First-principles data

## TiSi2 (Fddd, No. 70), Ga substituting for Si (Ga_Si), with a the shortest axis and c the longest
RPBE results
remark: not checked against measurements
formation energy relative to the most stable Ga site in the extreme Ti-rich limit, where a native defect has zero formation energy: 0.00 eV
formation energy relative to the most stable Ga site in the extreme Si-rich limit, where a native defect has zero formation energy: 1.07 eV
E_f − E_f,min for Ga sites at mid-range chemical potentials: 0.00 eV

## ScAl3 (Pm-3m, No. 221), Ga substituting for Sc (Ga_Sc)
DFT (PBEsol) results
remark: not checked against measurements
formation energy relative to the most stable Ga site in the extreme Al-rich limit, where a native defect has zero formation energy: 0.15 eV
formation energy relative to the most stable Ga site in the extreme Sc-rich limit, where a native defect has zero formation energy: 3.53 eV
E_f − E_f,min for Ga sites at mid-range chemical potentials: 1.84 eV

## MoSi2 (I4/mmm), Ga on Mo's site
DFT (r2SCAN) results
remark: not checked against measurements; may not be converged with the cell's size
formation energy relative to the most stable Ga site in the extreme Mo-rich limit, where a native defect has zero formation energy: 7.96 eV
formation energy relative to the most stable Ga site in the extreme Si-rich limit, where a native defect has zero formation energy: 0.00 eV
E_f − E_f,min for Ga sites at mid-range chemical potentials: 3.53 eV